First-principles data

crystal & space group & case & method & remark & result \\
\hline
SrHg$_3$ & P6$_3$/mmc & - & PET-OMat-S (machine-learned potential) & - & formation energy per atom -0.43 eV atom⁻¹ \\
Ni$_5$Si & Pmmn & (010)-oriented surface, 10.9-Å-thick slab & HSE03 & doubtful: the cells may be in different spin or electronic states, so their differences needn't come from the stated change & E$_{vac}$ − E$_F$ 4.06 eV \\
Cd$_5$Hg$_3$Se$_6$Te$_2$ & P1 & neutral Cd monovacancy (site 4 of 5), relative to the pure elements, supercell of 32 atoms & MACE-MPA-0 (machine-learned potential) & - & formation energy 1.77 eV \\
BaMgAgGa & R3m & neutral Ag monovacancy, 32-site supercell & DFT-r2SCAN & - & average outward breathing displacement of the defect's nearest neighbours -0.018 angstrom; maximum displacement of a host atom from its unrelaxed position 0.209 angstrom \\
Th2N2S & P-3m1 & (11-20) surface, 15.9 Å film & HISS+SOC & - & calculated E$_g$^dir 2.665 eV \\
CdIn$_2$GeN$_4$ & I-42m & neutral Ge monovacancy, relative to the pure elements, supercell of 32 atoms & DFT-HSE06 & doubtful: it includes the strain energy of another functional's geometry & formation energy 9.01 eV \\
TiTa$_2$Si$_2$ & P4/mbm & - & PET-OMat-S (machine-learned potential) & - & mean atomic volume 15.6 A^3/atom \\
NbRh$_5$ & Cmmm & (100)-oriented surface, 5.7-Å-thick slab & DFT-HSE06 & - & calculated energy band gap 0.00 eV \\